According to harmonic transition-state theory on RPBE//rev-vdW-DF2, CH3CH2OH* → CH2CH2OH* + H* on Rh(111) precovered with 9.9 CO/nm² (1.01 nm² cell) (remark: the reactant is unbound in this method, so this means little) has a base-10 logarithm of the forward reaction rate constant in s⁻¹ at 200 °C of -4.3, a base-10 logarithm of the forward reaction rate constant in s⁻¹ at 300 °C of -1.4 and a base-10 logarithm of the forward reaction rate constant in s⁻¹ at 400 °C of 0.6. According to harmonic transition-state theory on optB88-vdW//rev-vdW-DF2, CH3C(O)CHCHCHCH* → CH2C(O)CHCHCHCH* + H* on Ir(211) (remark: the same calculation in rev-vdW-DF2 missed its lab check on barriers) has a base-10 logarithm of the forward reaction rate constant in s⁻¹ at 200 °C of 7.8, a base-10 logarithm of the forward reaction rate constant in s⁻¹ at 300 °C of 8.6, a base-10 logarithm of the forward reaction rate constant in s⁻¹ at 400 °C of 9.2 and a log10(k_rev/s⁻¹) at 300 °C, per site at unit coverages of 2.8. At the harmonic transition-state theory on RPBE//rev-vdW-DF2 level, the step in which adsorbed Ru(CH2CHCH2) and adsorbed O react to give adsorbed Ru(CH2CCH2) and adsorbed OH on Ru(0001) shows a log10 of the forward rate constant in s⁻¹ at 200 °C, per site at unit coverages of -9.3, a log10 of the forward rate constant in s⁻¹ at 300 °C, per site at unit coverages of -5.5, a log10 of the forward rate constant in s⁻¹ at 400 °C, per site at unit coverages of -2.9 and a log10(k_rev/s⁻¹) at 300 °C, per site at unit coverages of 4.5. According to harmonic transition-state theory on rev-vdW-DF2, CH2CCH2* → CH2CCH* + H* on Mo(321) (remark: this method missed its lab check on barriers) has a base-10 logarithm of the forward reaction rate constant in s⁻¹ at 200 °C of 10.4, a base-10 logarithm of the forward reaction rate constant in s⁻¹ at 300 °C of 10.9, a base-10 logarithm of the forward reaction rate constant in s⁻¹ at 400 °C of 11.2, a log10(k_rev/s⁻¹) at 300 °C, per site at unit coverages of 3.3 and a log₁₀ of the surface reaction probability per collision from the gas phase at 300 °C of 0.0. According to harmonic transition-state theory on r2SCAN+rVV10//rev-vdW-DF2, the reaction SiF* → F* + Si* on Si-terminated hexagonal MoSi2(10-11) (remark: the same calculation in rev-vdW-DF2 missed its lab check on barriers) has a base-10 logarithm of the forward reaction rate constant in s⁻¹ at 200 °C of -0.2, a base-10 logarithm of the forward reaction rate constant in s⁻¹ at 300 °C of 2.0, a base-10 logarithm of the forward reaction rate constant in s⁻¹ at 400 °C of 3.6 and a log10(k_rev/s⁻¹) at 300 °C, per site at unit coverages of 2.6.